Relaxed structures from a DFT study of Ti at the Σ5 (001) twist grain boundary in fcc Al

They can include metastable forms and reference structures, such as a clean host or a free molecule. Learned potentials proposed many of the starting structures, and made any amorphous part.

A periodic cell (Al149Ti), relaxed in r2SCAN with the first 20 atoms held:
150
Lattice="6.3161 6.3161 0 -6.3161 6.3161 0 0.5753 -1.768 30.5268" pbc="T T T"
Al 0.303 0.97 0.214
Al -0.985 3.442 0.216
Al -2.173 6.007 0.222
Al 4.143 6.007 0.222
Al 0.303 7.286 0.214
Al -3.449 8.474 0.224
Al 2.867 8.474 0.224
Al -0.985 9.758 0.216
Al 2.767 1.042 28.314
Al 0.304 2.322 28.31
Al -2.262 3.508 28.323
Al 4.054 3.507 28.323
Al -4.736 4.795 28.318
Al 1.58 4.795 28.318
Al 2.767 7.358 28.314
Al 0.304 8.638 28.31
Al -0.988 6.083 28.615
Al 5.328 6.083 28.615
Al 2.159 2.946 30.447
Al 2.159 9.262 30.447
Al 0.95 2.858 2.131
Al -2.87 4.101 2.132
Al 3.444 4.099 2.131
Al -0.29 5.353 2.128
Al -4.112 6.595 2.132
Al 2.203 6.594 2.132
Al 0.952 9.174 2.132
Al -0.29 11.671 2.13
Al -1.578 1.57 2.21
Al -1.578 7.885 2.21
Al 0.322 0.945 4.142
Al -0.958 3.476 4.141
Al -4.741 4.729 4.144
Al 1.573 4.729 4.144
Al -2.21 5.985 4.142
Al 4.106 5.985 4.143
Al 0.322 7.26 4.143
Al -3.489 8.515 4.141
Al 2.83 8.514 4.142
Al -0.956 9.794 4.142
Al -1.585 1.576 6.141
Al 0.939 2.838 6.147
Al -2.85 4.097 6.146
Al 3.466 4.097 6.147
Al -0.321 5.366 6.145
Al -4.108 6.626 6.148
Al 2.208 6.625 6.148
Al -1.586 7.89 6.141
Al 0.94 9.155 6.147
Al -0.32 11.684 6.146
Al 0.307 0.946 8.135
Al 2.837 2.212 8.137
Al -0.95 3.471 8.132
Al -4.743 4.735 8.138
Al 1.572 4.733 8.137
Al -2.221 5.997 8.132
Al 4.093 6 8.133
Al 0.308 7.256 8.133
Al 2.837 8.529 8.136
Al -0.951 9.786 8.132
Al -1.589 1.579 10.135
Al 0.944 2.834 10.138
Al -2.842 4.111 10.14
Al 3.469 4.112 10.138
Al -0.334 5.361 10.138
Al 5.979 5.364 10.131
Al -4.12 6.64 10.138
Al 2.194 6.638 10.138
Al -1.588 7.894 10.137
Al 0.946 9.146 10.137
Al 0.283 0.957 12.149
Al -0.966 3.452 12.149
Al -4.753 4.742 12.064
Al 1.565 4.741 12.074
Al 4.099 6.032 12.145
Al 2.858 8.523 12.149
Al -0.965 9.767 12.135
Al 2.862 2.209 12.154
Al -2.216 6.032 12.151
Al 0.28 7.269 12.154
Al -2.9 4.15 14.047
Al 6 5.345 14.045
Al 0.961 9.183 14.048
Al 0.974 2.868 14.059
Al 3.449 4.149 14.061
Al -0.321 5.33 14.068
Al -4.159 6.621 14.079
Al 2.164 6.614 14.056
Al -1.593 1.598 14.366
Al -1.589 7.907 14.365
Al -4.783 4.77 16.231
Al 1.605 4.754 16.194
Al 0.252 2.222 16.488
Al -2.187 3.549 16.476
Al 4.163 3.499 16.495
Al -0.941 6.092 16.497
Al 5.33 6.059 16.495
Al -3.458 7.359 16.494
Al 2.86 7.357 16.479
Al 0.301 8.559 16.508
Al 0.927 0.334 18.384
Al 2.179 2.916 18.382
Al -0.294 4.173 18.385
Al -2.86 5.447 18.383
Al 3.48 5.402 18.387
Al 0.983 6.641 18.385
Al 2.18 9.268 18.39
Ti -0.304 10.486 18.416
Al -1.611 1.662 18.458
Al -1.557 7.987 18.469
Al 0.292 2.262 20.392
Al 4.116 3.549 20.395
Al -2.222 3.572 20.39
Al -4.757 4.804 20.392
Al 1.583 4.78 20.396
Al 5.357 6.046 20.381
Al -0.934 6.07 20.389
Al -3.493 7.337 20.382
Al 2.826 7.331 20.383
Al 0.327 8.606 20.386
Al 0.922 0.379 22.395
Al -1.609 1.652 22.388
Al 2.192 2.898 22.398
Al -0.326 4.174 22.396
Al -2.853 5.449 22.391
Al 3.47 5.431 22.397
Al 0.941 6.7 22.394
Al -1.591 7.971 22.39
Al 2.189 9.234 22.402
Al -0.326 10.487 22.425
Al 2.816 1.007 24.396
Al 0.281 2.284 24.392
Al -2.226 3.54 24.388
Al 4.089 3.54 24.406
Al -4.751 4.815 24.404
Al 1.563 4.818 24.39
Al -0.971 6.071 24.388
Al 5.347 6.076 24.402
Al 2.814 7.325 24.394
Al 0.282 8.597 24.409
Al 2.181 2.917 26.328
Al 2.184 9.228 26.33
Al 0.893 0.381 26.408
Al -1.603 1.629 26.408
Al -0.351 4.206 26.403
Al 5.967 4.204 26.413
Al -2.842 5.444 26.408
Al 3.473 5.447 26.412
Al 0.892 6.694 26.41
Al -1.603 7.939 26.41

A periodic cell (Al149Ti), relaxed in r2SCAN with the first 20 atoms held:
150
Lattice="6.3161 6.3161 0 -6.3161 6.3161 0 0.5753 -1.768 30.5268" pbc="T T T"
Al 0.303 0.97 0.214
Al -0.985 3.442 0.216
Al -2.173 6.007 0.222
Al 4.143 6.007 0.222
Al 0.303 7.286 0.214
Al -3.449 8.474 0.224
Al 2.867 8.474 0.224
Al -0.985 9.758 0.216
Al 2.767 1.042 28.314
Al 0.304 2.322 28.31
Al -2.262 3.508 28.323
Al 4.054 3.507 28.323
Al -4.736 4.795 28.318
Al 1.58 4.795 28.318
Al 2.767 7.358 28.314
Al 0.304 8.638 28.31
Al -0.988 6.083 28.615
Al 5.328 6.083 28.615
Al 2.159 2.946 30.447
Al 2.159 9.262 30.447
Al 0.955 2.855 2.131
Al -2.868 4.096 2.13
Al 3.451 4.098 2.133
Al -0.286 5.351 2.128
Al -4.109 6.589 2.132
Al 2.208 6.591 2.134
Al 0.954 9.171 2.13
Al -0.286 11.667 2.126
Al -1.574 1.566 2.21
Al -1.575 7.882 2.21
Al 0.328 0.937 4.141
Al -0.949 3.47 4.142
Al -4.734 4.721 4.142
Al 1.583 4.724 4.145
Al -2.203 5.978 4.141
Al 4.115 5.98 4.142
Al 0.33 7.256 4.142
Al -3.479 8.509 4.143
Al 2.837 8.507 4.14
Al -0.947 9.786 4.142
Al -1.575 1.565 6.141
Al 0.949 2.83 6.145
Al -2.84 4.088 6.144
Al 3.478 4.089 6.143
Al -0.31 5.357 6.147
Al -4.096 6.616 6.147
Al 2.219 6.615 6.147
Al -1.573 7.882 6.143
Al 0.95 9.144 6.146
Al -0.31 11.672 6.146
Al 0.322 0.929 8.132
Al -0.939 3.459 8.134
Al -4.73 4.719 8.135
Al 1.585 4.722 8.137
Al -2.208 5.988 8.135
Al 4.108 5.988 8.132
Al 0.325 7.245 8.134
Al -3.464 8.515 8.132
Al 2.851 8.515 8.132
Al -0.935 9.775 8.132
Al -1.57 1.563 10.137
Al 0.96 2.815 10.131
Al -2.826 4.095 10.14
Al 3.493 4.099 10.135
Al -0.319 5.348 10.139
Al 6 5.345 10.136
Al -4.101 6.62 10.136
Al 2.214 6.624 10.138
Al -1.566 7.881 10.136
Al 0.964 9.132 10.138
Al 0.297 0.936 12.146
Al 2.879 2.189 12.13
Al -0.945 3.44 12.149
Al -4.731 4.721 12.072
Al 1.584 4.72 12.06
Al 4.122 6.014 12.145
Al 2.88 8.503 12.144
Al -2.195 6.018 12.156
Al 0.298 7.249 12.16
Al -0.937 9.748 12.151
Al 0.989 2.846 14.04
Al 3.459 4.116 14.034
Al 2.189 6.577 14.049
Al -2.861 4.136 14.052
Al -0.293 5.31 14.088
Al 6.032 5.318 14.065
Al -4.127 6.618 14.063
Al 1.012 9.149 14.068
Al -1.573 1.581 14.361
Al -1.562 7.9 14.363
Al 1.589 4.739 16.226
Al -4.706 4.811 16.194
Al 0.29 2.235 16.5
Al -2.172 3.481 16.485
Al 4.125 3.525 16.497
Al -0.992 6.078 16.5
Al 5.325 6.082 16.485
Al -3.459 7.384 16.484
Al 2.803 7.358 16.463
Al 0.262 8.591 16.504
Al 0.962 0.392 18.387
Ti 2.193 2.925 18.407
Al -0.282 4.155 18.386
Al -2.867 5.412 18.376
Al 3.409 5.414 18.375
Al 0.912 6.684 18.384
Al 2.191 9.251 18.384
Al -0.277 10.524 18.385
Al -1.624 1.624 18.458
Al -1.631 7.99 18.468
Al 0.317 2.28 20.38
Al -2.217 3.533 20.391
Al 4.071 3.558 20.382
Al -4.732 4.82 20.392
Al 1.558 4.789 20.385
Al -0.975 6.061 20.377
Al 5.345 6.063 20.382
Al 2.784 7.327 20.39
Al -3.501 7.355 20.39
Al 0.293 8.616 20.387
Al 0.923 0.4 22.393
Al -1.615 1.637 22.387
Al 2.189 2.914 22.431
Al -0.324 4.167 22.392
Al -2.855 5.436 22.394
Al 3.441 5.43 22.392
Al 0.905 6.71 22.391
Al -1.619 7.974 22.39
Al 2.188 9.231 22.401
Al -0.331 10.503 22.39
Al 2.806 1.005 24.405
Al 0.272 2.289 24.405
Al -2.23 3.543 24.388
Al 4.092 3.539 24.406
Al -4.763 4.82 24.388
Al 1.557 4.825 24.404
Al -0.977 6.073 24.389
Al 5.339 6.071 24.392
Al 2.808 7.323 24.389
Al 0.275 8.603 24.388
Al 2.18 2.916 26.332
Al 2.179 9.234 26.324
Al 0.886 0.381 26.409
Al -1.608 1.625 26.406
Al -0.353 4.208 26.407
Al 5.967 4.205 26.406
Al -2.844 5.442 26.415
Al 3.473 5.444 26.412
Al 0.885 6.7 26.41
Al -1.605 7.939 26.407

A periodic cell (Al149Ti), relaxed in r2SCAN with the first 20 atoms held:
150
Lattice="6.3161 6.3161 0 -6.3161 6.3161 0 0.5753 -1.768 30.5268" pbc="T T T"
Al 0.303 0.97 0.214
Al -0.985 3.442 0.216
Al -2.173 6.007 0.222
Al 4.143 6.007 0.222
Al 0.303 7.286 0.214
Al -3.449 8.474 0.224
Al 2.867 8.474 0.224
Al -0.985 9.758 0.216
Al 2.767 1.042 28.314
Al 0.304 2.322 28.31
Al -2.262 3.508 28.323
Al 4.054 3.507 28.323
Al -4.736 4.795 28.318
Al 1.58 4.795 28.318
Al 2.767 7.358 28.314
Al 0.304 8.638 28.31
Al -0.988 6.083 28.615
Al 5.328 6.083 28.615
Al 2.159 2.946 30.447
Al 2.159 9.262 30.447
Al 0.955 2.861 2.131
Al -2.866 4.102 2.132
Al 3.449 4.103 2.131
Al -0.285 5.357 2.129
Al -4.108 6.597 2.134
Al 2.208 6.597 2.133
Al 0.954 9.175 2.13
Al -0.286 11.672 2.129
Al -1.574 1.571 2.211
Al -1.572 7.888 2.21
Al 0.331 0.951 4.142
Al -0.945 3.482 4.142
Al -4.733 4.735 4.144
Al 1.585 4.735 4.144
Al -2.199 5.991 4.143
Al 4.117 5.99 4.142
Al 0.332 7.267 4.141
Al -3.477 8.519 4.141
Al 2.839 8.518 4.143
Al -0.946 9.798 4.142
Al -1.571 1.581 6.141
Al 0.954 2.847 6.148
Al -2.835 4.105 6.146
Al 3.481 4.104 6.146
Al -0.306 5.375 6.149
Al -4.094 6.633 6.146
Al 2.222 6.632 6.146
Al -1.569 7.901 6.141
Al 0.952 9.162 6.148
Al -0.306 11.691 6.146
Al 0.327 0.951 8.133
Al -0.932 3.48 8.134
Al -4.726 4.742 8.14
Al 1.592 4.743 8.138
Al -2.202 6.012 8.132
Al 4.112 6.006 8.131
Al 0.327 7.266 8.135
Al -3.46 8.539 8.135
Al 2.856 8.534 8.135
Al -0.933 9.798 8.134
Al -1.562 1.593 10.137
Al 0.97 2.847 10.138
Al -2.817 4.124 10.132
Al 3.498 4.126 10.137
Al -0.308 5.373 10.137
Al 6.004 5.375 10.141
Al 2.22 6.649 10.138
Al -4.097 6.654 10.136
Al -1.565 7.911 10.137
Al 0.967 9.16 10.141
Al 2.884 2.226 12.149
Al -0.935 3.463 12.149
Al -4.72 4.751 12.064
Al 1.594 4.753 12.073
Al -2.188 6.043 12.132
Al 4.13 6.045 12.147
Al 2.881 8.539 12.148
Al 0.307 0.97 12.153
Al 0.301 7.285 12.158
Al -0.936 9.783 12.154
Al -2.847 4.159 14.038
Al -4.111 6.636 14.044
Al 1.003 2.891 14.062
Al 3.474 4.181 14.058
Al -0.298 5.359 14.07
Al 6.055 5.356 14.056
Al 2.19 6.638 14.058
Al 1.008 9.2 14.082
Al -1.562 1.605 14.364
Al -1.569 7.934 14.364
Al -4.7 4.798 16.231
Al 1.544 4.808 16.195
Al 0.276 2.223 16.491
Al -2.187 3.515 16.499
Al 4.087 3.485 16.498
Al 5.332 6.027 16.477
Al -1.02 6.077 16.495
Al -3.48 7.335 16.494
Al 2.885 7.361 16.478
Al 0.278 8.539 16.506
Al 0.955 0.317 18.384
Al 2.152 2.942 18.385
Al -0.348 4.187 18.396
Ti -2.878 5.416 18.414
Al 3.428 5.417 18.382
Al 0.954 6.67 18.382
Al 2.207 9.253 18.387
Al -0.324 10.46 18.389
Al -1.574 1.605 18.46
Al -1.628 7.914 18.467
Al 0.3 2.261 20.383
Al -2.229 3.548 20.386
Al 4.059 3.524 20.391
Al -4.747 4.789 20.392
Al 1.546 4.814 20.395
Al -0.989 6.045 20.395
Al 5.35 6.023 20.393
Al -3.516 7.304 20.385
Al 2.831 7.332 20.393
Al 0.301 8.571 20.381
Al 0.927 0.371 22.397
Al -1.599 1.633 22.39
Al 2.175 2.906 22.398
Al -0.348 4.167 22.398
Al -2.869 5.427 22.428
Al 3.446 5.428 22.397
Al 0.922 6.707 22.395
Al -1.618 7.945 22.389
Al 2.193 9.224 22.4
Al -0.343 10.464 22.391
Al 2.808 1.007 24.406
Al 0.277 2.278 24.396
Al -2.232 3.527 24.408
Al 4.084 3.532 24.392
Al -4.766 4.811 24.406
Al 1.552 4.81 24.389
Al -0.974 6.065 24.404
Al 5.339 6.066 24.386
Al 2.807 7.32 24.392
Al 0.276 8.594 24.397
Al 2.18 2.917 26.331
Al 2.178 9.226 26.332
Al 0.887 0.38 26.407
Al -1.604 1.618 26.409
Al -0.352 4.199 26.409
Al 5.961 4.203 26.409
Al -2.846 5.44 26.418
Al 3.468 5.441 26.407
Al 0.891 6.695 26.404
Al -1.604 7.937 26.409

A periodic cell (Al149Ti), relaxed in r2SCAN with the first 20 atoms held:
150
Lattice="6.3161 6.3161 0 -6.3161 6.3161 0 0.5753 -1.768 30.5268" pbc="T T T"
Al 0.303 0.97 0.214
Al -0.985 3.442 0.216
Al -2.173 6.007 0.222
Al 4.143 6.007 0.222
Al 0.303 7.286 0.214
Al -3.449 8.474 0.224
Al 2.867 8.474 0.224
Al -0.985 9.758 0.216
Al 2.767 1.042 28.314
Al 0.304 2.322 28.31
Al -2.262 3.508 28.323
Al 4.054 3.507 28.323
Al -4.736 4.795 28.318
Al 1.58 4.795 28.318
Al 2.767 7.358 28.314
Al 0.304 8.638 28.31
Al -0.988 6.083 28.615
Al 5.328 6.083 28.615
Al 2.159 2.946 30.447
Al 2.159 9.262 30.447
Al 0.951 2.86 2.132
Al -2.87 4.104 2.131
Al 3.446 4.104 2.132
Al -0.29 5.358 2.129
Al -4.111 6.599 2.134
Al 2.204 6.598 2.133
Al 0.952 9.177 2.13
Al -0.289 11.673 2.127
Al -1.576 1.572 2.209
Al -1.577 7.889 2.211
Al 0.324 0.953 4.143
Al -0.955 3.483 4.142
Al -4.739 4.734 4.144
Al 1.575 4.736 4.144
Al -2.208 5.992 4.144
Al 4.107 5.993 4.144
Al 0.322 7.269 4.141
Al -3.484 8.521 4.142
Al 2.829 8.52 4.141
Al -0.955 9.799 4.141
Al -1.584 1.587 6.142
Al 0.939 2.849 6.148
Al -2.848 4.108 6.149
Al 3.466 4.108 6.147
Al -0.319 5.377 6.147
Al -4.106 6.635 6.147
Al 2.21 6.635 6.147
Al -1.583 7.902 6.141
Al 0.941 9.164 6.147
Al -0.319 11.694 6.147
Al 0.31 0.955 8.133
Al 2.84 2.223 8.133
Al -0.947 3.483 8.136
Al -4.74 4.745 8.14
Al 1.575 4.746 8.138
Al -2.216 6.011 8.135
Al 4.096 6.012 8.135
Al 0.312 7.269 8.132
Al 2.839 8.54 8.134
Al -0.947 9.798 8.134
Al -1.588 1.595 10.139
Al 0.947 2.851 10.137
Al -2.839 4.128 10.141
Al 3.476 4.13 10.139
Al -0.331 5.377 10.139
Al 5.983 5.376 10.138
Al -4.116 6.656 10.13
Al 2.197 6.654 10.138
Al -1.585 7.911 10.138
Al 0.948 9.164 10.142
Al 0.282 0.975 12.138
Al 2.863 2.228 12.146
Al -4.743 4.761 12.065
Al 1.572 4.759 12.073
Al -2.211 6.042 12.149
Al -0.96 9.787 12.15
Al -0.961 3.466 12.158
Al 4.1 6.049 12.151
Al 0.283 7.291 12.151
Al 2.863 8.545 12.156
Al 6.005 5.37 14.05
Al -4.144 6.642 14.042
Al 0.971 2.875 14.067
Al -2.876 4.176 14.078
Al 3.433 4.17 14.054
Al -0.31 5.359 14.063
Al 2.155 6.65 14.065
Al 0.978 9.222 14.054
Al -1.596 1.606 14.366
Al -1.589 7.932 14.365
Al 1.54 4.746 16.193
Al -4.762 4.818 16.234
Al 0.275 2.192 16.499
Al -2.179 3.496 16.503
Al 4.137 3.493 16.487
Al -1 6.091 16.486
Al 5.339 6.051 16.502
Al -3.477 7.343 16.494
Al 2.871 7.304 16.495
Al 0.329 8.542 16.483
Ti 0.941 0.342 18.419
Al 2.171 2.876 18.388
Al -0.316 4.175 18.382
Al -2.899 5.434 18.389
Al 3.412 5.382 18.385
Al 0.943 6.65 18.385
Al 2.222 9.215 18.388
Al -0.277 10.49 18.386
Al -1.555 1.594 18.469
Al -1.564 7.959 18.46
Al 0.311 2.242 20.392
Al -2.215 3.531 20.379
Al 4.095 3.529 20.384
Al -4.744 4.801 20.393
Al 1.543 4.771 20.394
Al 5.369 6.033 20.386
Al -0.972 6.06 20.392
Al -3.505 7.313 20.385
Al 2.832 7.294 20.391
Al 0.339 8.579 20.392
Al 0.924 0.373 22.427
Al -1.591 1.626 22.391
Al 2.19 2.887 22.4
Al -0.34 4.163 22.395
Al -2.87 5.429 22.398
Al 3.45 5.409 22.393
Al 0.927 6.692 22.399
Al -1.596 7.96 22.389
Al 2.209 9.209 22.397
Al -0.323 10.48 22.394
Al 2.817 0.998 24.407
Al 0.283 2.28 24.406
Al -2.225 3.53 24.394
Al 4.091 3.527 24.398
Al -4.758 4.802 24.406
Al 1.559 4.804 24.39
Al -0.974 6.062 24.387
Al 5.339 6.062 24.403
Al 2.812 7.316 24.389
Al 0.283 8.593 24.39
Al 2.186 2.91 26.331
Al 2.183 9.223 26.331
Al 0.889 0.377 26.412
Al -1.604 1.622 26.408
Al -0.352 4.203 26.41
Al 5.964 4.2 26.412
Al -2.843 5.437 26.412
Al 3.468 5.44 26.411
Al 0.889 6.694 26.402
Al -1.602 7.936 26.406

A periodic cell (Al149Ti), relaxed in r2SCAN with the first 20 atoms held:
150
Lattice="6.3161 6.3161 0 -6.3161 6.3161 0 0.5753 -1.768 30.5268" pbc="T T T"
Al 0.303 0.97 0.214
Al -0.985 3.442 0.216
Al -2.173 6.007 0.222
Al 4.143 6.007 0.222
Al 0.303 7.286 0.214
Al -3.449 8.474 0.224
Al 2.867 8.474 0.224
Al -0.985 9.758 0.216
Al 2.767 1.042 28.314
Al 0.304 2.322 28.31
Al -2.262 3.508 28.323
Al 4.054 3.507 28.323
Al -4.736 4.795 28.318
Al 1.58 4.795 28.318
Al 2.767 7.358 28.314
Al 0.304 8.638 28.31
Al -0.988 6.083 28.615
Al 5.328 6.083 28.615
Al 2.159 2.946 30.447
Al 2.159 9.262 30.447
Al 0.951 2.856 2.133
Al -2.87 4.096 2.133
Al 3.444 4.102 2.132
Al -0.288 5.351 2.129
Al -4.112 6.594 2.136
Al 2.205 6.592 2.135
Al 0.952 9.168 2.129
Al -0.287 11.67 2.128
Al -1.577 1.568 2.211
Al -1.581 7.882 2.209
Al 0.325 0.946 4.144
Al -4.74 4.726 4.145
Al 1.576 4.726 4.147
Al -2.209 5.98 4.144
Al 4.108 5.982 4.142
Al 0.327 7.26 4.142
Al -3.486 8.508 4.144
Al 2.835 8.509 4.144
Al -0.956 9.79 4.138
Al -0.952 3.472 4.151
Al -1.583 1.568 6.149
Al 3.464 4.091 6.139
Al -1.583 7.881 6.133
Al 0.944 9.149 6.14
Al -0.319 11.682 6.138
Al 0.942 2.832 6.156
Al -2.848 4.09 6.156
Al -0.317 5.362 6.157
Al -4.106 6.621 6.152
Al 2.212 6.62 6.153
Al 0.324 0.939 8.142
Al -0.949 3.46 8.139
Al -4.749 4.716 8.146
Al 1.57 4.736 8.147
Al -2.231 5.987 8.145
Al 4.106 5.978 8.14
Al 0.303 7.262 8.141
Al -3.466 8.527 8.142
Al 2.845 8.504 8.144
Al -0.95 9.779 8.11
Al -1.559 1.56 10.147
Al 5.984 5.339 10.147
Al -0.358 5.364 10.15
Al 0.958 2.848 10.152
Al -2.852 4.075 10.153
Al 3.49 4.103 10.164
Al -4.119 6.629 10.161
Al 2.204 6.626 10.16
Al -1.585 7.904 10.151
Al 0.928 9.131 10.163
Al -4.774 4.701 12.074
Al 1.549 4.756 12.081
Al 4.131 5.985 12.15
Ti -0.955 9.771 12.132
Al 0.304 0.971 12.16
Al 2.883 2.226 12.154
Al -0.956 3.444 12.155
Al -2.232 6.005 12.15
Al 0.263 7.283 12.161
Al 2.887 8.484 12.152
Al -2.891 4.099 14.035
Al 3.458 4.147 14.04
Al -4.14 6.612 14.037
Al 0.969 9.166 14.042
Al 0.994 2.899 14.059
Al -0.346 5.338 14.074
Al 6.025 5.31 14.056
Al 2.171 6.612 14.056
Al -1.548 1.566 14.345
Al -1.562 7.953 14.314
Al -4.727 4.788 16.179
Al 1.577 4.795 16.179
Al 0.29 2.24 16.489
Al -2.159 3.537 16.476
Al 4.135 3.528 16.502
Al -0.978 6.109 16.489
Al 5.336 6.07 16.477
Al -3.458 7.379 16.45
Al 2.863 7.373 16.473
Al 0.293 8.572 16.502
Al 0.948 0.354 18.381
Al 2.197 2.935 18.388
Al -0.295 4.186 18.393
Al -2.875 5.439 18.378
Al 3.438 5.438 18.387
Al 0.95 6.677 18.389
Al 2.203 9.255 18.386
Al -0.296 10.5 18.406
Al -1.588 1.651 18.465
Al -1.588 7.968 18.475
Al 0.314 2.279 20.397
Al -2.215 3.558 20.398
Al 4.099 3.558 20.406
Al -4.744 4.81 20.4
Al 1.569 4.811 20.401
Al -0.963 6.063 20.396
Al 5.352 6.067 20.399
Al -3.496 7.342 20.395
Al 2.821 7.345 20.4
Al 0.317 8.592 20.399
Al 0.924 0.391 22.398
Al -1.6 1.651 22.395
Al 2.194 2.914 22.402
Al -0.329 4.175 22.398
Al -2.858 5.44 22.399
Al 3.456 5.441 22.398
Al 0.923 6.708 22.4
Al -1.602 7.967 22.393
Al 2.2 9.231 22.404
Al -0.327 10.491 22.399
Al 2.814 1.013 24.397
Al 0.281 2.288 24.399
Al -2.223 3.542 24.399
Al 4.092 3.542 24.398
Al -4.754 4.822 24.399
Al 1.559 4.821 24.399
Al -0.973 6.075 24.395
Al 5.345 6.073 24.395
Al 2.814 7.326 24.399
Al 0.282 8.605 24.399
Al 2.18 2.918 26.328
Al 2.182 9.234 26.328
Al 0.891 0.383 26.406
Al -1.602 1.626 26.408
Al -0.351 4.207 26.41
Al 5.965 4.206 26.408
Al -2.845 5.445 26.411
Al 3.471 5.446 26.413
Al 0.89 6.7 26.407
Al -1.604 7.943 26.407

A periodic cell (Al149Ti), relaxed in r2SCAN with the first 20 atoms held:
150
Lattice="6.3161 6.3161 0 -6.3161 6.3161 0 0.5753 -1.768 30.5268" pbc="T T T"
Al 0.303 0.97 0.214
Al -0.985 3.442 0.216
Al -2.173 6.007 0.222
Al 4.143 6.007 0.222
Al 0.303 7.286 0.214
Al -3.449 8.474 0.224
Al 2.867 8.474 0.224
Al -0.985 9.758 0.216
Al 2.767 1.042 28.314
Al 0.304 2.322 28.31
Al -2.262 3.508 28.323
Al 4.054 3.507 28.323
Al -4.736 4.795 28.318
Al 1.58 4.795 28.318
Al 2.767 7.358 28.314
Al 0.304 8.638 28.31
Al -0.988 6.083 28.615
Al 5.328 6.083 28.615
Al 2.159 2.946 30.447
Al 2.159 9.262 30.447
Al 0.953 2.86 2.128
Al -2.867 4.1 2.132
Al 3.451 4.103 2.132
Al -0.287 5.353 2.13
Al -4.112 6.593 2.132
Al 2.207 6.594 2.134
Al 0.957 9.172 2.131
Al -0.287 11.67 2.13
Al -1.575 1.57 2.212
Al -1.574 7.882 2.208
Al 0.329 0.943 4.144
Al -0.95 3.477 4.144
Al -4.734 4.725 4.144
Al 1.581 4.728 4.143
Al -2.199 5.987 4.143
Al 4.114 5.99 4.144
Al 0.331 7.26 4.143
Al -3.481 8.513 4.138
Al 2.838 8.513 4.15
Al -0.95 9.794 4.144
Al 0.945 2.835 6.139
Al 3.477 4.099 6.136
Al -4.096 6.62 6.139
Al -1.569 7.89 6.135
Al -0.309 11.682 6.15
Al -1.571 1.574 6.151
Al -2.837 4.096 6.153
Al -0.31 5.367 6.152
Al 2.221 6.621 6.154
Al 0.949 9.151 6.157
Al 0.336 0.947 8.139
Al -0.942 3.48 8.141
Al -4.74 4.725 8.147
Al 1.597 4.72 8.144
Al -2.212 6.007 8.14
Al 4.126 6 8.143
Al 0.329 7.241 8.144
Al -3.464 8.525 8.11
Al 2.854 8.522 8.139
Al -0.945 9.777 8.141
Al -1.555 1.602 10.147
Al -2.848 4.12 10.148
Al 2.241 6.624 10.149
Al 0.977 2.836 10.154
Al 3.499 4.09 10.155
Al -0.314 5.358 10.162
Al 6.004 5.364 10.159
Al -4.097 6.65 10.158
Al -1.583 7.891 10.156
Al 0.953 9.121 10.151
Ti 2.868 2.214 12.132
Al -4.754 4.711 12.081
Al 1.615 4.708 12.071
Al 0.335 0.983 12.154
Al -0.961 3.468 12.158
Al -2.218 6.051 12.153
Al 4.154 6.059 12.151
Al 0.313 7.247 12.153
Al 2.879 8.525 12.151
Al -0.96 9.742 12.158
Al 3.467 4.144 14.038
Al -0.295 5.341 14.044
Al -4.132 6.632 14.046
Al 2.227 6.604 14.039
Al 1.016 2.883 14.05
Al -2.894 4.159 14.051
Al 6.027 5.34 14.06
Al 0.985 9.139 14.068
Al -1.547 1.633 14.346
Al -1.626 7.929 14.308
Al -4.761 4.788 16.179
Al 1.559 4.797 16.178
Al 0.278 2.24 16.48
Al -2.201 3.516 16.484
Al 4.1 3.517 16.501
Al -1.019 6.08 16.456
Al 5.303 6.086 16.481
Al -3.49 7.358 16.493
Al 2.815 7.378 16.467
Al 0.238 8.557 16.496
Al 0.92 0.352 18.392
Al 2.171 2.932 18.406
Al -0.316 4.179 18.381
Al -2.895 5.429 18.386
Al 3.414 5.434 18.383
Al 0.918 6.671 18.382
Al 2.169 9.25 18.392
Al -0.322 10.495 18.39
Al -1.614 1.644 18.463
Al -1.615 7.957 18.474
Al 0.29 2.274 20.398
Al -2.237 3.55 20.397
Al 4.08 3.553 20.4
Al -4.77 4.804 20.401
Al 1.548 4.808 20.4
Al -0.985 6.058 20.397
Al 5.327 6.059 20.398
Al -3.519 7.335 20.404
Al 2.798 7.34 20.397
Al 0.293 8.59 20.396
Al 0.909 0.388 22.401
Al -1.618 1.648 22.396
Al 2.181 2.913 22.404
Al -0.345 4.171 22.395
Al -2.876 5.435 22.396
Al 3.441 5.439 22.399
Al 0.909 6.705 22.402
Al -1.617 7.963 22.393
Al 2.182 9.227 22.405
Al -0.343 10.488 22.396
Al 2.802 1.008 24.399
Al 0.271 2.287 24.397
Al -2.235 3.539 24.399
Al 4.083 3.541 24.4
Al -4.767 4.817 24.399
Al 1.547 4.818 24.398
Al -0.984 6.071 24.395
Al 5.333 6.074 24.395
Al 2.802 7.324 24.4
Al 0.273 8.601 24.399
Al 2.177 2.915 26.328
Al 2.176 9.231 26.33
Al 0.882 0.381 26.407
Al -1.609 1.626 26.406
Al -0.355 4.206 26.41
Al 5.96 4.205 26.41
Al -2.85 5.445 26.411
Al 3.468 5.444 26.411
Al 0.886 6.697 26.409
Al -1.609 7.942 26.407
